Calculated properties

When a free-standing (001) film of 6 cation layers cut from antipolar orthorhombic (Pbca) HfO2 (indexed on a 10.0 × 5.2 × 5.0 Å cell, with 5 H2O taken up on each face per 52 Å² cell) is calculated with r²SCAN+rVV10 (remark: not checked against measurements), the mean bond length of O bound to 3 cations (at the surface) is 2.09 Å, the mean Bader charge of O bound to 3 cations (at the surface) is -1.29 e, the mean bond length of O bound to 4 cations (at the surface) is 2.19 Å, the mean Bader charge of O bound to 4 cations (at the surface) is -1.35 e, the mean bond length of OH bound to 1 cation (at the surface) is 2.03 Å and the mean Bader charge of OH bound to 1 cation (at the surface) is -0.67 e.
We ran r²SCAN+rVV10 on a freestanding (111)-oriented Hf<sub>0.5</sub>Zr<sub>0.5</sub>O<sub>2</sub> thin film 5 cation layers thick, cut from the ferroelectric orthorhombic Pca2_1 phase (P ∥ c, alternating Hf/Zr planes, 4 HF(ads)/45 Å² on each face) (remark: not checked against measurements) and found that its mean bond length of O bound to 3 cations (at the polarization's positive face) is 2.11 Å, its mean Bader charge of O bound to 3 cations (at the polarization's positive face) is -1.31 e, its mean bond length of O bound to 4 cations (at the polarization's positive face) is 2.19 Å, its mean Bader charge of O bound to 4 cations (at the polarization's positive face) is -1.34 e, its mean bond length of H2O bound to 1 cation (at the polarization's positive face) is 2.32 Å and its mean Bader charge of H2O bound to 1 cation (at the polarization's positive face) is 0.06 e.
When a freestanding (101)-oriented ZrO<sub>2</sub> thin film 12 cation layers thick, cut from the ferroelectric orthorhombic Pca2_1 phase (polar along c, each face carrying 3 H<sub>2</sub>O per 37 Å² cell, with 1 H⁺ fewer on the positive face and 1 more on the negative face) is calculated with r²SCAN+rVV10 (remark: not checked against measurements), the mean bond length of O bound to 3 cations (at the polarization's negative face) is 2.12 Å, the mean Bader charge of O bound to 3 cations (at the polarization's negative face) is -1.31 e, the mean bond length of OH bound to 1 cation (at the polarization's negative face) is 2.15 Å, the mean Bader charge of OH bound to 1 cation (at the polarization's negative face) is -0.70 e, the mean bond length of OH bound to 2 cations (at the polarization's negative face) is 2.24 Å and the mean Bader charge of OH bound to 2 cations (at the polarization's negative face) is -0.71 e.